Calculated properties

formula & space group & system & method & remark & result \\
\hline
Li8 Sn1 Sr1 & R-3m & - & the learned potential PET-MAD, at its own relaxed structure and not DFT's & - & MLIP-relaxed volume 22.85 Å³/atom; formation energy from a machine learning potential at its own optimized geometries -0.158 eV per atom; ΔE_MLIP vs. competing phases (all phases MLIP-relaxed) 65 meV per atom \\
inverse perovskite La3InO & - & - & r²SCAN & the magnetic order is undecided & maximum local magnetic moment 0.02 μ_B; spontaneous magnetization 0.02 T; Fermi-level spin polarization magnitude 6 %; energy of the lowest non-ferromagnetic order relative to the ferromagnetic state 1 meV per magnetic atom \\
As4 Be2 Ca3 Cu2 & P-3m1 & temperature: 300 & Boltzmann equation in PET-MAD, on a structure that the potential relaxed and DFT didn't & - & isotropic average of the lattice thermal conductivity κl at 300 K from MLP-based BTE calculations 5.29 W m-1 K-1; κL along the highest-κL direction (BTE, MLIP, 300 K) 6.57 W m-1 K-1; κL along the lowest-κ direction at 300 K (MLIP, BTE) 2.74 W m-1 K-1; ratio of maximum to minimum directional lattice thermal conductivity at 300 K from the Boltzmann transport equation with a machine learning interatomic potential 2.40; average isotopically pure lattice thermal conductivity at 300 K (BTE, machine-learning potential) 5.35 W m-1 K-1; mean frequency-normalised phonon linewidth at 300 K from MLIP-based Boltzmann transport 1.5 % \\
Hf4 N1 Zr4 & P3m1 & - & PBEsol, quasi-harmonic to first order & - & mean linear thermal expansivity at 300 K calculated with the PBEsol functional 6.3 ×10⁻⁶ K⁻¹; DFT-PBEsol average linear TEC in the range 300–1000 K 6.8 ×10⁻⁶ K⁻¹; average Grüneisen parameter at 300 K (PBEsol) 1.14 \\